Simulation summary

When a He interstitial (He_{i}) in MoN [Pnma] (He at its preferred site, with 4 N and 3 Mo in its coordination shell) is calculated with r2SCAN, the Bader charge on He is -0.09 e and the V_Bader(He) is 3.0 Å3.